Computed values

When Al3BP3As [Pmm2] (-0.5% biaxial strain in the (001) plane) is calculated with WC, the theoretical band-gap energy is 0.55 eV.